Q: What does r²SCAN+rVV10 give for tetragonal CsPb$_{2}$Br$_{5}$?
A: The average volume of cesium atoms by Bader partitioning is 36.2 Å³, the average volume of lead atoms by Bader partitioning is 24.2 Å³ and the average volume of bromine atoms by Bader partitioning is 36.6 Å³.

Task: estimate the r²SCAN+U result for cesium mercury uranium bromide (CsHgUBr₆) in P3̄1c, trigonal.
Answer: average volume of cesium atoms by Bader partitioning 44.1 Å³, average volume of mercury atoms by Bader partitioning 44.5 Å³, average volume of uranium atoms by Bader partitioning 18.8 Å³ and average volume of bromine atoms by Bader partitioning 41.4 Å³

Q: What does r2SCAN give for V$_{4}$CrMn$_{5}$ in P4/mmm?
A: The average volume of vanadium atoms by Bader partitioning is 11.8 Å³, the average volume of chromium atoms by Bader partitioning is 13.4 Å³ and the average volume of manganese atoms by Bader partitioning is 14.9 Å³.

Q: What does r2SCAN give for BaAuAl$_{2}$Si in I4mm?
A: The average volume of barium atoms by Bader partitioning is 24.7 Å³, the average volume of gold atoms by Bader partitioning is 33.9 Å³, the average volume of aluminum atoms by Bader partitioning is 10.7 Å³ and the average volume of silicon atoms by Bader partitioning is 29.0 Å³.

Q: What does r²SCAN+rVV10 give for Ba8As5H in I-4?
A: The average volume of barium atoms by Bader partitioning is 30.1 Å³, the average volume of arsenic atoms by Bader partitioning is 43.3 Å³ and the average volume of hydrogen atoms by Bader partitioning is 23.7 Å³.

Q: What does r2SCAN give for Ni$_{3}$IrZn in P2$_{1}$/c?
A: The average volume of nickel atoms by Bader partitioning is 10.7 Å³, the average volume of iridium atoms by Bader partitioning is 16.4 Å³ and the average volume of zinc atoms by Bader partitioning is 10.5 Å³.

Q: What does r2SCAN give for Y3Pt2ZnIn3 in P-62m?
A: The average volume of yttrium atoms by Bader partitioning is 15.5 Å³, the average volume of platinum atoms by Bader partitioning is 29.0 Å³, the average volume of zinc atoms by Bader partitioning is 19.0 Å³ and the average volume of indium atoms by Bader partitioning is 23.9 Å³.

Q: What does r²SCAN+rVV10 give for CaBi$_{2}$ in Cmcm?
A: The average volume of calcium atoms by Bader partitioning is 15.4 Å³ and the average volume of bismuth atoms by Bader partitioning is 38.1 Å³.

Q: What does r²SCAN+U give for Th3PuO8 in R-3m?
A: The average volume of thorium atoms by Bader partitioning is 17.0 Å³, the average volume of plutonium atoms by Bader partitioning is 15.7 Å³ and the average volume of oxygen atoms by Bader partitioning is 13.1 Å³.

Task: estimate the r2SCAN result for Ca$_{3}$Pd$_{7}$Sb$_{4}$ in C2/m.
Answer: average volume of calcium atoms by Bader partitioning 13.7 Å³, average volume of palladium atoms by Bader partitioning 21.1 Å³ and average volume of antimony atoms by Bader partitioning 24.6 Å³

Task: estimate the r2SCAN result for Sc$_{5}$NbC$_{4}$ in C2/m.
Answer: average volume of scandium atoms by Bader partitioning 12.3 Å³, average volume of niobium atoms by Bader partitioning 11.6 Å³ and average volume of carbon atoms by Bader partitioning 16.4 Å³

Q: What does r2SCAN give for Sc4MgPdGa2 in R-3m?
A: The average volume of scandium atoms by Bader partitioning is 12.6 Å³, the average volume of magnesium atoms by Bader partitioning is 8.9 Å³, the average volume of palladium atoms by Bader partitioning is 27.9 Å³ and the average volume of gallium atoms by Bader partitioning is 33.7 Å³.

Task: estimate the r²SCAN+rVV10 result for Rb$_{3}$La$_{2}$YSe$_{6}$ in C2/m.
Answer: average volume of rubidium atoms by Bader partitioning 28.9 Å³, average volume of lanthanum atoms by Bader partitioning 22.3 Å³, average volume of yttrium atoms by Bader partitioning 15.7 Å³ and average volume of selenium atoms by Bader partitioning 40.5 Å³

Q: What does r2SCAN give for Sr2Rh2Cu15 in R-3m?
A: The average volume of strontium atoms by Bader partitioning is 16.8 Å³, the average volume of rhodium atoms by Bader partitioning is 16.5 Å³ and the average volume of copper atoms by Bader partitioning is 13.5 Å³.

Task: estimate the r2SCAN result for Pt$_{4}$Ag$_{3}$ in Cm.
Answer: average volume of platinum atoms by Bader partitioning 17.1 Å³ and average volume of silver atoms by Bader partitioning 14.4 Å³

Q: What does r2SCAN give for Ni2PdSi4 in R-3m?
A: The average volume of nickel atoms by Bader partitioning is 13.0 Å³, the average volume of palladium atoms by Bader partitioning is 18.2 Å³ and the average volume of silicon atoms by Bader partitioning is 12.7 Å³.

Task: estimate the r2SCAN result for Pt$_{3}$AgGa$_{2}$ in P4/mmm.
Answer: average volume of platinum atoms by Bader partitioning 18.4 Å³, average volume of silver atoms by Bader partitioning 15.5 Å³ and average volume of gallium atoms by Bader partitioning 10.2 Å³

Q: What does r2SCAN give for Sr$_{2}$MgSbO$_{6}$ in Fm-3m?
A: The average volume of strontium atoms by Bader partitioning is 16.3 Å³, the average volume of magnesium atoms by Bader partitioning is 4.3 Å³, the average volume of antimony atoms by Bader partitioning is 8.3 Å³ and the average volume of oxygen atoms by Bader partitioning is 13.7 Å³.

Task: estimate the r2SCAN result for La$_{3}$Cu$_{4}$As$_{4}$O$_{2}$ in I4/mmm.
Answer: average volume of lanthanum atoms by Bader partitioning 20.2 Å³, average volume of copper atoms by Bader partitioning 13.8 Å³, average volume of arsenic atoms by Bader partitioning 23.3 Å³ and average volume of oxygen atoms by Bader partitioning 13.4 Å³

Q: What does r2SCAN give for MnCoGa$_{2}$ in I4/mmm?
A: The average volume of manganese atoms by Bader partitioning is 11.5 Å³, the average volume of cobalt atoms by Bader partitioning is 12.9 Å³ and the average volume of gallium atoms by Bader partitioning is 13.9 Å³.

Q: What does r2SCAN give for Ba$_{2}$PdZn$_{4}$Si$_{3}$ in P-4m2?
A: The average volume of barium atoms by Bader partitioning is 24.6 Å³, the average volume of palladium atoms by Bader partitioning is 21.6 Å³, the average volume of zinc atoms by Bader partitioning is 16.1 Å³ and the average volume of silicon atoms by Bader partitioning is 23.2 Å³.

Q: What does r2SCAN give for Gd$_{2}$Zn$_{6}$Ge$_{3}$ in P-62m?
A: The average volume of gadolinium atoms by Bader partitioning is 18.5 Å³, the average volume of zinc atoms by Bader partitioning is 15.6 Å³ and the average volume of germanium atoms by Bader partitioning is 22.4 Å³.

Task: estimate the r2SCAN result for BaSi3 in P63/mmc.
Answer: average volume of barium atoms by Bader partitioning 26.9 Å³ and average volume of silicon atoms by Bader partitioning 22.3 Å³

Task: estimate the r2SCAN result for LiRhIn2 in Fm-3m.
Answer: average volume of lithium atoms by Bader partitioning 3.4 Å³, average volume of rhodium atoms by Bader partitioning 22.4 Å³ and average volume of indium atoms by Bader partitioning 20.8 Å³